First-principles data

When Ru(cyclo[CCHCHCHCH]) adsorbed on Ru(0001) precovered with 3.9 N per nm² (simulation cell of 1.02 nm² in the surface plane) is calculated with optB88-vdW//rev-vdW-DF2 (remark: the same calculation in rev-vdW-DF2 missed its lab check on clean surfaces; the layer rearranges into a higher form than its reference, and a lower one may exist; the search may have missed a lower arrangement of the layer; it binds differently on the clean surface), the coverage-induced change in adsorption energy from the clean surface (positive if weaker) is 0.63 eV.

We ran RPBE//rev-vdW-DF2 on AlH3(N(CH3)3) adsorbed on Mo(110) precovered with 5.3 Br per nm² (simulation cell of 1.12 nm² in the surface plane) (remark: the same calculation in rev-vdW-DF2 missed its lab check on clean surfaces; the layer rearranges into a higher form than its reference, and a lower one may exist; it may split as it lands; an adsorbed state may be short-lived) and found that its coverage-induced change in adsorption energy from the clean surface (positive if weaker) is 1.07 eV.

When Rh(C2H4)2Cp adsorbed on Rh(111) precovered with 5.7 NH per nm² (simulation cell of 1.57 nm² in the surface plane) is calculated with optB88-vdW//rev-vdW-DF2 (remark: the same calculation in rev-vdW-DF2 missed its lab check on clean surfaces; it binds differently on the clean surface), the coverage-induced change in adsorption energy from the clean surface (positive if weaker) is 0.34 eV.

We ran optB88-vdW//rev-vdW-DF2 on CpH adsorbed on Al/Ni-terminated NiAl(110) precovered with 6.4 Al(CH3) per nm² (simulation cell of 0.94 nm² in the surface plane) (remark: the same calculation in rev-vdW-DF2 missed its lab check on clean surfaces; it binds differently on the clean surface) and found that its coverage-induced change in adsorption energy from the clean surface (positive if weaker) is 0.16 eV.

When HCHO adsorbed on Ir(111) precovered with 3.9 CH per nm² (1.03 nm² cell) is calculated with rev-vdW-DF2 (remark: this method missed its lab check on clean surfaces; an adsorbed state may be short-lived), the coverage-induced change in adsorption energy from the clean surface (positive if weaker) is 0.22 eV.

We ran r2SCAN+rVV10//rev-vdW-DF2 on atomic Cu adsorbed on Al-terminated θ-CuAl2(001) precovered with 2.7 Al per nm² (simulation cell of 1.46 nm² in the surface plane) (remark: the same calculation in rev-vdW-DF2 missed its lab check on clean surfaces; the surface itself rearranges) and found that its coverage-induced change in adsorption energy from the clean surface (positive if weaker) is -0.63 eV.

When SiH3SiHSiH3 adsorbed on the Cp-precovered, Ni/Si-terminated NiSi(111) surface (1.9 Cp/nm²) (simulation cell of 1.54 nm² in the surface plane) is calculated with rev-vdW-DF2 (remark: this method missed its lab check on clean surfaces; the clean surface's cell may differ in width), the coverage-induced change in adsorption energy from the clean surface (positive if weaker) is -0.07 eV.